DFT results

| formula | case | functional | remark | result |
|---|---|---|---|---|
| one H2 molecule on free-standing monolayer h-BN with a ten-atom hole (two fused rings) whose 8 rim atoms each carry one H | the relaxed defect's two sides differ, and one is called the upper | HSE06-D3(BJ) on r2SCAN+rVV10 geometries | r2SCAN+rVV10 missed its lab check on the few such cases measured; partly strain, at r2SCAN+rVV10's lattice constant | energy at the top of the permeation barrier, measured from the gas-phase level 0.063 eV; barrier to pass through the sheet from its physisorption well on the upper side 0.127 eV |
| one He atom on free-standing monolayer h-BN with a ten-atom hole (two fused rings) whose 8 rim atoms each carry one H | the relaxed defect's two sides differ, and one is called the upper | HSE06-D3(BJ) on r2SCAN+rVV10 geometries | r2SCAN+rVV10 missed its lab check on the few such cases measured; partly strain, at r2SCAN+rVV10's lattice constant | energy at the top of the permeation barrier, measured from the gas-phase level 0.070 eV; barrier to pass through the sheet from its physisorption well on the upper side 0.082 eV |
| one Xe atom on free-standing monolayer h-BN with a triangular nine-atom hole (six B and three N) whose 9 rim atoms each carry one H | - | rev-vdW-DF2 on r2SCAN+rVV10 geometries | r2SCAN+rVV10 missed its lab check on the few such cases measured; partly strain, at r2SCAN+rVV10's lattice constant | energy at the top of the permeation barrier, measured from the gas-phase level 0.36 eV; energy difference between the permeation transition state and the physisorbed state 0.55 eV |
| one H<sub>2</sub>O molecule on free-standing nanoporous graphene (a C10 unit of two fused rings removed, 8 edge atoms each passivated by one H) | - | r2SCAN+rVV10 | r2SCAN+rVV10 missed its lab check on the few such cases measured; only a gas that has settled in a well meets a barrier | energy at the top of the permeation barrier, measured from the gas-phase level -0.089 eV |
| one Ar atom on free-standing monolayer h-BN with a ten-atom hole (two fused rings) whose 8 rim atoms each carry one H | the relaxed defect's two sides differ, and one is called the upper | RPBE-D3(0) on r2SCAN+rVV10 geometries | r2SCAN+rVV10 missed its lab check on the few such cases measured; partly strain, at r2SCAN+rVV10's lattice constant | energy at the top of the permeation barrier, measured from the gas-phase level 0.036 eV; barrier to pass through the sheet from its physisorption well on the upper side 0.13 eV |
| one Ne atom on free-standing graphene with a six-atom hole (one ring) | - | r2SCAN+rVV10 | r2SCAN+rVV10 missed its lab check on the few such cases measured | energy at the top of the permeation barrier, measured from the gas-phase level 0.068 eV; physisorption binding energy E<sub>b</sub> (negative for a bound state) -0.061 eV; energy difference between the permeation transition state and the physisorbed state 0.129 eV |
| one N2 molecule on free-standing monolayer 1H-MoS2 with one Mo vacancy | - | RPBE-D3(0) on r2SCAN+rVV10 geometries | r2SCAN+rVV10 missed its lab check on the few such cases measured; one such state, which may not be the lowest | energy relative to the free gas (chemisorbed) 3.03 eV |
| one H2 molecule on free-standing monolayer 1H-WSe2 with two Se vacancies, one in each face and as close as they can be | - | HSE06-D3(BJ) on r2SCAN+rVV10 geometries | r2SCAN+rVV10 missed its lab check on the few such cases measured; one such state, which may not be the lowest | energy relative to the free gas (dissociated and chemisorbed) -0.75 eV |
| system of one Ne atom and a single unsupported 1H-WS<sub>2</sub> sheet without defects | - | rev-vdW-DF2 on r2SCAN+rVV10 geometries | r2SCAN+rVV10 missed its lab check on the few such cases measured; partly strain, at r2SCAN+rVV10's lattice constant | energy at the top of the permeation barrier, measured from the gas-phase level 8.85 eV; energy difference between the permeation transition state and the physisorbed state 8.89 eV; energy barrier from the in-pore well to the highest point of the permeation path 0.025 eV |
| one HCl molecule on a suspended pristine bilayer of hexagonal SiO<sub>2</sub> | - | RPBE-D3(0) on r2SCAN+rVV10 geometries | r2SCAN+rVV10 missed its lab check on the few such cases measured; partly strain, at r2SCAN+rVV10's lattice constant | energy at the top of the permeation barrier, measured from the gas-phase level 1.70 eV; energy difference between the permeation transition state and the physisorbed state 1.91 eV; energy barrier from the in-pore well to the highest point of the permeation path 1.52 eV |
| system of one Ar atom and a single unsupported 1H-MoS<sub>2</sub> sheet without defects | - | rev-vdW-DF2 on r2SCAN+rVV10 geometries | r2SCAN+rVV10 missed its lab check on the few such cases measured; partly strain, at r2SCAN+rVV10's lattice constant | energy at the top of the permeation barrier, measured from the gas-phase level 12.73 eV; energy difference between the permeation transition state and the physisorbed state 12.82 eV |
| one H2 molecule on free-standing monolayer 1H-WS2 with two S vacancies, one in each face and as close as they can be | - | RPBE-D3(0) on r2SCAN+rVV10 geometries | r2SCAN+rVV10 missed its lab check on the few such cases measured; one such state, which may not be the lowest | energy relative to the free gas (dissociated and chemisorbed) -0.24 eV |
| one He atom on free-standing graphene with a divacancy whose 4 rim atoms are replaced by O | - | r2SCAN+rVV10 | r2SCAN+rVV10 missed its lab check on the few such cases measured | energy at the top of the permeation barrier, measured from the gas-phase level 1.29 eV; physisorption binding energy E<sub>b</sub> (negative for a bound state) -0.020 eV; energy difference between the permeation transition state and the physisorbed state 1.31 eV |
| free-standing graphene sheet with one Ar atom on it and a V<sub>6</sub> pore (one missing hexagon) whose 6 edge atoms are replaced by N | - | RPBE-D3(0) on r2SCAN+rVV10 geometries | r2SCAN+rVV10 missed its lab check on the few such cases measured; partly strain, at r2SCAN+rVV10's lattice constant | energy at the top of the permeation barrier, measured from the gas-phase level 0.92 eV; energy difference between the permeation transition state and the physisorbed state 1.03 eV |
| one Ne atom on free-standing monolayer h-BN with a four-atom hole (one N and its three neighbours) whose 6 rim atoms are replaced by O | - | rev-vdW-DF2 on r2SCAN+rVV10 geometries | r2SCAN+rVV10 missed its lab check on the few such cases measured; partly strain, at r2SCAN+rVV10's lattice constant | energy at the top of the permeation barrier, measured from the gas-phase level 0.308 eV; energy difference between the permeation transition state and the physisorbed state 0.349 eV |
| one Xe atom on free-standing pristine graphene | - | rev-vdW-DF2 on r2SCAN+rVV10 geometries | r2SCAN+rVV10 missed its lab check on the few such cases measured; bonds of the sheet break open; partly strain, at r2SCAN+rVV10's lattice constant | energy at the top of the permeation barrier, measured from the gas-phase level 19.12 eV; energy difference between the permeation transition state and the physisorbed state 19.27 eV |
| free-standing graphene sheet with one Kr atom on it and a V<sub>6</sub> pore (one missing hexagon) whose 6 edge atoms are replaced by N | - | r2SCAN+rVV10 | r2SCAN+rVV10 missed its lab check on the few such cases measured | energy at the top of the permeation barrier, measured from the gas-phase level 1.15 eV; physisorption binding energy E<sub>b</sub> (negative for a bound state) -0.189 eV; energy difference between the permeation transition state and the physisorbed state 1.34 eV |
| Ne/1H-MoS<sub>2</sub> (one Ne atom, free-standing monolayer, one top-side V_S) | - | RPBE-D3(0) on r2SCAN+rVV10 geometries | r2SCAN+rVV10 missed its lab check on the few such cases measured; partly strain, at r2SCAN+rVV10's lattice constant | energy at the top of the permeation barrier, measured from the gas-phase level 8.64 eV; barrier to pass through the sheet from its physisorption well on the upper side 8.69 eV |
| atomic neon (one atom) on a free-standing pristine two-layer sheet of hexagonal SiO<sub>2</sub> | - | rev-vdW-DF2 on r2SCAN+rVV10 geometries | r2SCAN+rVV10 missed its lab check on the few such cases measured; partly strain, at r2SCAN+rVV10's lattice constant | energy at the top of the permeation barrier, measured from the gas-phase level 0.254 eV; energy difference between the permeation transition state and the physisorbed state 0.296 eV; energy barrier from the in-pore well to the highest point of the permeation path 0.324 eV |
| one Ne atom on free-standing pristine monolayer 1T-PtSe2 | - | rev-vdW-DF2 on r2SCAN+rVV10 geometries | r2SCAN+rVV10 missed its lab check on the few such cases measured; bonds of the sheet break open; may not be converged; partly strain, at r2SCAN+rVV10's lattice constant | energy at the top of the permeation barrier, measured from the gas-phase level 5.38 eV; energy difference between the permeation transition state and the physisorbed state 5.41 eV |
| one He atom on free-standing monolayer 1H-MoS2 with two S vacancies, one in each face and as close as they can be | - | r2SCAN+rVV10 | r2SCAN+rVV10 missed its lab check on the few such cases measured; bonds of the sheet break open | energy at the top of the permeation barrier, measured from the gas-phase level 4.02 eV; energy difference between the permeation transition state and the physisorbed state 4.04 eV |
| one Ne atom on free-standing pristine monolayer 1T-HfS2 | - | r2SCAN+rVV10 | r2SCAN+rVV10 missed its lab check on the few such cases measured; bonds of the sheet break open; may not be converged | energy at the top of the permeation barrier, measured from the gas-phase level 4.22 eV; energy difference between the permeation transition state and the physisorbed state 4.27 eV |